DFT results

| Compound | Symmetry | System | Theory | Result |
|---|---|---|---|---|
| Si5C7 | Pmm2 | Bi_Si defect (site 4 of 5), substitution level 1/20 | PET-OMAD-S (machine-learned potential) | ΔE_sub 6.3 eV |
| In7Mg2Ba3 | R-3m | - | PET-OMat-S (machine-learned potential) | softest optical mode frequency at q = 0 (negative if unstable) 47.12 cm-1 |